{"compound": "monoclinic HfO2", "space_group": "P21/c", "system": "S on O's site next to W on Hf's site, charge -1, spin 3/2, on the O site with 3 Hf at a mean 2.08 Å, about C1 symmetry, nucleus: Hf with 6 O at 2.09 to 2.21 Å and 1 S at 2.40 Å, 4.39 Å from the atom with the most spin", "method": "DD-PBE0 on HSE06 geometries", "spin density integrated over the atom's Voronoi cell [electrons]": 0.025}